First-principles data

F(ads) on Mo(110) predosed with O to 10.7 atoms per nm², cell cross-section 1.12 nm^2
functional: RPBE//rev-vdW-DF2
remark: the same calculation in rev-vdW-DF2 missed its lab check on clean surfaces; the layer has a lower arrangement that the search missed
adsorption energy (negative if bound): -4.40 eV
change in adsorption energy from the clean surface (positive if weaker): 0.21 eV

EtOH adsorbed on a free monolayer of WS2, adsorbed as the whole molecule, 0.72 per square nanometre
functional: HSE06-D3//r2SCAN+rVV10
remark: not checked against measurements
adsorption energy (negative if bound): -0.37 eV

HCl on the Si-terminated tetragonal MoSi₂(112) surface at an initial Cl coverage of 4.8 atoms/nm², cell cross-section 1.24 nm^2
functional: optB88-vdW//rev-vdW-DF2
remark: the same calculation in rev-vdW-DF2 missed its lab check on clean surfaces
adsorption energy (negative if bound): -0.28 eV
change in adsorption energy from the clean surface (positive if weaker): 0.03 eV

H₂ on the hydroxylated (0001) face of alpha-phase Al₂O₃ bearing 15.3 bridging OH nm⁻², adsorbed as the whole molecule, 0.73 per square nanometre
functional: RPBE-D3//r2SCAN+rVV10
remark: not checked against measurements
adsorption energy (negative if bound): -0.12 eV

SiH₄/α-cristobalite SiO₂(101) with 4.9 Cl nm⁻², adsorbed as the whole molecule, 0.61 per square nanometre
functional: CCSD(T)-corrected RPA+rSE//r2SCAN+rVV10
remark: not checked against measurements
adsorption energy (negative if bound): -0.21 eV

SiCl3CH3 adsorbed on Si-terminated Mo3Si(110)
functional: rev-vdW-DF2
remark: this method missed its lab check
adsorption energy (negative if bound): -0.48 eV
formation energy (against CH4(g), SiH4(g), HCl(g) and H2(g)): -2.86 eV

NF₃ adsorbed on OH-terminated 4H-SiC(0001), with one OH on each top Si atom, adsorbed as the whole molecule, 1.02 per square nanometre
functional: HSE06-D3//r2SCAN+rVV10
remark: not checked against measurements; an idealized termination
adsorption energy (negative if bound): -0.14 eV

CF(ads) on clean Rh(111), adsorbed as the whole molecule, 1.01 per square nanometre
functional: rev-vdW-DF2
remark: the same calculation in r2SCAN+rVV10 missed its lab check
adsorption energy (negative if bound): -5.35 eV

EtNH2 adsorbed on bare Si(100), with buckled dimers (p(2×2)), adsorbed as the whole molecule, 0.85 per square nanometre
functional: HSE06-D3//r2SCAN+rVV10
remark: the same calculation in r2SCAN+rVV10 missed its lab check
adsorption energy (negative if bound): -2.05 eV

AlHMe2 adsorbed on amorphous HfO2 with 6.7 OH per nm², adsorbed as the whole molecule, 0.84 per square nanometre
functional: r2SCAN+rVV10
remark: not checked against measurements; one small patch, and a learned potential made the glass; counts from the monomer, though the vapour can be largely dimers
adsorption energy (negative if bound): -2.17 eV

adsorbed atomic O on substrate-free monolayer WSe₂, coverage of 0.66 nm⁻²
functional: r2SCAN+rVV10
remark: not checked against measurements
adsorption energy (negative if bound): -3.16 eV
adsorption energy (against half a free O2 molecule): -0.33 eV

adsorbed SiH₄ on a hydroxylated wurtzite ZnO(101̄0) slab with 3.0 terminal OH, 3.0 bridging OH and 3.0 H₂O per square nanometre, adsorbed as the whole molecule, 0.75 per square nanometre
functional: ωB97M-V//r2SCAN+rVV10
remark: not checked against measurements
adsorption energy (negative if bound): -0.32 eV

Cl₂ adsorbed on amorphous Si₃N₄ (NH₂: 4.3 nm⁻², NH: 4.3 nm⁻²), adsorbed as the whole molecule, 0.86 per square nanometre
functional: HSE06-D3//r2SCAN+rVV10
remark: not checked against measurements; one small patch, and a learned potential made the glass; the surface is metastable, as it has a lower form
adsorption energy (negative if bound): -0.92 eV

H₂O on GaN(0001) with 75% of top Ga sites capped by NH₂ and 25% by NH₃, adsorbed as the whole molecule, 0.95 per square nanometre
functional: RPBE-D3//r2SCAN+rVV10
remark: not checked against measurements; the slab has an unscreened polarization field
adsorption energy (negative if bound): -0.31 eV

adsorbed CO₂ on β-Ga₂O₃(010) after fluorination to 2.9 terminal plus 8.7 bridging F per nm², adsorbed as the whole molecule, 0.73 per square nanometre
functional: rev-vdW-DF2//r2SCAN+rVV10
remark: not checked against measurements; the surface is metastable, as it has a lower form
adsorption energy (negative if bound): -0.45 eV

EtSH adsorbed on chlorinated rutile TiO2(110), with 2.6 terminal Cl and 2.6 bridging Cl per nm², adsorbed as the whole molecule, 0.87 per square nanometre
functional: ωB97M-V//r2SCAN+rVV10
remark: not checked against measurements; depends on the slab's thickness
adsorption energy (negative if bound): -1.33 eV